tetragonal Rh5SnGe (No. 123) by r2SCAN meta-GGA => real part of the dielectric function at 633 nm -6.2, imaginary permittivity ε″ at 633 nm 22
Au2Zn3Al (Cmcm) by r2SCAN meta-GGA => ρ × λ (worst axis) 30.6 ×10⁻¹⁶ Ω m²
orthorhombic Sr2GaAlSe5 (No. 36) by r2SCAN with spin–orbit coupling => valence-band spin-splitting energy 0.00 meV, spin-orbit-induced spin splitting in the conduction band 0.00 meV, conduction-band spin-splitting coefficient α 0.20 eV Å
GeSb2Se4 (R-3m) by r2SCAN shifted to the HSE06 gap with spin–orbit coupling => computed absorption onset energy minus bandgap 0.32 eV, E_onset (direct absorption, α = 10/μm) 1.16 eV, direct contribution to the absorption coefficient at 589 nm 74 per μm, ideal PCE at 0.5 μm absorber thickness (direct transitions only) 5.5 %